At the DFT (LDA) level, CaMg$_{2}$NAs in P4/mmm shows a calculated bandgap energy of 0.00 eV. At the DFT-HSE06 level, In2Ga2AsSbP2 in Pm (at 1 GPa) shows a calculated bandgap energy of 0.72 eV. According to PBE0, Ca$_{3}$As$_{2}$ in P$\bar{3}$m1 has a calculated bandgap energy of 2.05 eV. At the HISS level, Pb$_{4}$ZnSe$_{2}$Te$_{3}$ in R3m (at the lattice parameters of Pb$_{4}$CdSe$_{2}$Te$_{3}$) shows a calculated bandgap energy of 1.16 eV.